Computed values

Cu1 I1 O6 Sr1(11-20) slab [No. 149], 5.1 Å film; r2SCAN+D4; magnetization M: 0.00 μ_B/atom
Br5 Cl1 Cs2 Ir1(100) slab [No. 107], 3.7 Å film; HSE06; magnetization M: 0.11 μ_B/atom
FeCu4Se4 [I-42m]; HSE06; magnetization M: 0.44 μ_B/atom
Mn2 S4 Ti1 [No. 12]; r2SCAN; magnetization M: 1.40 μ_B/atom
Cu2 Ni1 Ru1(11-20) slab [No. 160], 6.4 Å film; PBEsol; magnetization M: 0.10 μ_B/atom
Te5 V1 [No. 63], ultrathin sheet, 1 layer; r2SCAN+D3(BJ); magnetization M: 0.16 μ_B/atom
O6 Ru1 Sr4 [No. 167]; MVS; magnetization M: 0.18 μ_B/atom
Mn1 Ni5(10-10) slab [No. 189], 3.7 Å film; PBEsol; magnetization M: 1.17 μ_B/atom
IrCo, (010) film, about 8 Å thick ({0001} on the underlying hexagonal axes); r2SCAN; magnetization M: 1.16 μ_B/atom
Fe4 Ni1 Pt3 [No. 123]; HSE06; magnetization M: 1.84 μ_B/atom
Al3 Fe6 Hf1 Zr2 [No. 71]; OFR2; magnetization M: 0.22 μ_B/atom
Fe5O8 [C2/m], (110) surface, 4.8 Å film; HSE06; magnetization M: 1.69 μ_B/atom